| formula | system | functional | remark | result |
|---|---|---|---|---|
| Sn4/Co(0001) | lowest-energy flat-lying configuration | RPBE | - | shortest Sn-Sn distance in the cluster 3.12 Å; shortest distance to a surface Co atom 2.58 Å; overall charge state of the cluster from Bader charge analysis 0.80 e; net Hirshfeld spin moment of the cluster 0.8 μ_B; adhesion energy relative to the free cluster frozen in its supported geometry (positive = bound) 7.69 eV |
| Sn5/Ti(0001) | lowest-energy flat-lying configuration | DFT-PBEsol | the program warned about an electronic state; the slab's magnetism may be an artefact | shortest Sn-Sn distance in the cluster 2.96 Å; shortest distance to a surface Ti atom 2.65 Å; net Hirshfeld spin moment of the cluster 0.0 μ_B; adhesion energy relative to the free cluster frozen in its supported geometry (positive = bound) 13.77 eV |
| 4-atom Sn cluster on the clean buckled-dimer Si(100)-p(2×2) surface | lowest-energy 3D or upright configuration | r2SCAN+rVV10 | - | shortest Sn-Sn distance in the cluster 2.89 Å; shortest distance to a surface Si atom 2.68 Å; net Hirshfeld spin moment of the cluster 0.8 μ_B; adhesion energy relative to the free cluster frozen in its supported geometry (positive = bound) 7.01 eV |
| 2-atom Sn cluster on clean W2N(001) in the tetragonal β-Mo2N structure type | lowest-energy flat-lying configuration | DFT-PBEsol | the surface is metastable, as it has a lower form | shortest Sn-Sn distance in the cluster 3.11 Å; shortest distance to a surface N atom 2.32 Å; overall charge state of the cluster from Bader charge analysis 0.09 e; net Hirshfeld spin moment of the cluster 0.0 μ_B; adhesion energy relative to the free cluster frozen in its supported geometry (positive = bound) 6.39 eV |
| Sn_3 cluster on 1L-WSe2 | lowest-energy 3D or upright configuration | r2SCAN+rVV10 | - | shortest Sn-Sn distance in the cluster 2.71 Å; shortest distance to a surface Se atom 2.99 Å; overall charge state of the cluster from Bader charge analysis 0.20 e; net Hirshfeld spin moment of the cluster 0.0 μ_B; adhesion energy relative to the free cluster frozen in its supported geometry (positive = bound) 0.83 eV |
| supported Sn_4 cluster on bare MgO(100) | lowest-energy flat-lying configuration | r2SCAN+rVV10 | the flat form isn't level | shortest Sn-Sn distance in the cluster 2.75 Å; shortest distance to a surface O atom 2.44 Å; overall charge state of the cluster from Bader charge analysis -0.20 e; net Hirshfeld spin moment of the cluster 0.0 μ_B; adhesion energy relative to the free cluster frozen in its supported geometry (positive = bound) 2.14 eV |
| Sn2/Ta(110) | lowest-energy flat-lying configuration | r2SCAN+rVV10 | - | shortest Sn-Sn distance in the cluster 2.91 Å; shortest distance to a surface Ta atom 2.82 Å; overall charge state of the cluster from Bader charge analysis -0.63 e; net Hirshfeld spin moment of the cluster 0.0 μ_B; adhesion energy relative to the free cluster frozen in its supported geometry (positive = bound) 6.52 eV |